{"compound": "Sc3Mn2Si3", "space_group": "Cmcm", "method": "r²SCAN", "calculated VBM–CBM gap [eV]": 0.00}
{"compound": "Ba4RhTi3O12", "space_group": "P3m1", "method": "HSE06", "calculated VBM–CBM gap [eV]": 0.00}
{"compound": "trigonal PrGeBO₅", "space_group": "P3₁", "method": "r²SCAN", "remark": "4f levels left out", "calculated VBM–CBM gap [eV]": 4.84}
{"compound": "NaAmMo2O8", "space_group": "I-4", "method": "HSE06", "calculated VBM–CBM gap [eV]": 3.40}